crystal, space group, theory, density [g/cm³]
PtBaNaH5, "Imm2, No. 44", DFT (PBEsol), 5.22